Calculated properties

Crystal, Method, Remark, Result
I4/m Ti4O5(100) on Fm-3m PbSe(100), r2SCAN+rVV10, this method failed a lab check: work of separation, ideal work of separation (W_sep) 1.33 J/m2
Ag(111) deposited on HfO2(110) (polar orthorhombic hafnia type), r2SCAN+rVV10, -, interface distance d_int 2.32 angstrom